Zr9O10 [C2], compare: mixture by DFT-LDA → volume in LDA 11.95 Å³ per atom, formation energy in LDA -3.144 eV per atom